LaYO3 (space group P21/m), (010) surface, 3.8 Å film
functional: DFT-LDA
remark: doubtful: it includes the strain energy of another functional's geometry
surface energy: 1.15 J/m²

GaInS₂ (space group #160), two-dimensional crystal, 3 layers
functional: DFT-LDA
remark: doubtful
E_vac − E_CBM: 5.29 eV

(112̄0)-oriented TaHfC₂ surface (space group #166), 4.8 Å film
functional: r²SCAN
density of states within about 0.2 eV of the Fermi energy: 0.411 states/eV per atom

SnSiGeO₆ (space group #3)
functional: DFT-LDA
remark: doubtful: the cell and its end members may not have kept one structure
mixing enthalpy with respect to C222 SnSi₂O₆ and C222 SnGe₂O₆: 2.111 meV per atom

HgCdSe₂ (space group #156), Au dopant on a Cd site (Au_Cd), 1 in 9
functional: GGA-PBE
remark: doubtful: it includes the strain energy of another functional's geometry
substitution energy E_sub: 2.33 eV

(010)-oriented Sr₃P₄ surface (space group #43), 4.3 Å film
functional: rSCAN
E_vac − E_CBM: 1.79 eV

LiTi3S6 (space group P-3m1), V substituting for Ti (site 1 of 2), 1 in 12
functional: r²SCAN
remark: doubtful: it includes the strain energy of another functional's geometry
substitution energy E_sub: 1.14 eV

TaNbVN3 (space group Amm2)
functional: LDA (VWN)
density of states within about 0.4 eV of the Fermi energy: 0.168 states/eV per atom

(110)-oriented Heusler AlMn₂V surface, 4.1 Å film
functional: DFT-LDA
remark: doubtful: it includes the strain energy of another functional's geometry
surface energy: 2.94 J/m²

AgAl3 (space group C2/m), (001) surface, 9.6 Å film
functional: GGA-PBE
remark: doubtful: it includes the strain energy of another functional's geometry
surface energy: 0.96 J/m²

Na2ZnGeO4 (space group C2/m), (010) surface, 6.1 Å film
functional: SevenNet-l3i5 (machine-learned potential)
surface energy: 0.55 J/m²

Ga4BiSb3 (space group I4mm)
functional: GGA-PBE
speed of sound (longitudinal, polycrystalline): 2.413 km/s
polycrystalline shear wave velocity: 1.174 km/s
θ_D from the mean sound velocity: 131.6 K

(112̄0)-oriented AlGaInSb₃ surface (space group #156), 9.0 Å film
functional: PET-OMAD-S+D3(BJ) (machine-learned potential)
surface energy: 0.72 J/m²

B-Nb2O5 (space group C2/c), neutral O vacancy (next to 2 Nb), 28-atom cell, O-rich
functional: PW91
remark: doubtful: it includes the strain energy of another functional's geometry
formation energy E_f: 5.77 eV

ZnCd₄Se₅ (space group #8)
functional: PET-OMAD-S (machine-learned potential)
θ_D from the mean sound velocity: 194.2 K

(110)-oriented aluminum antimonide surface, 8.7 Å film
functional: RPBE
ionization energy: 4.78 eV
expt.: ionisation energy = 5.22 eV (single crystal, (110) face, 2e+17 carriers per cm³, 300 K, p-type, photoemission threshold)